DFT results

We ran DFT-r2SCAN on an Ru atom inserted into amorphous Y₂O₃ (charge +2, mean over cells' lowest sites) (remark: this method missed its lab check; a learned potential made the glass) and found that its shortest interatomic distance from Ru is 1.92 angstrom.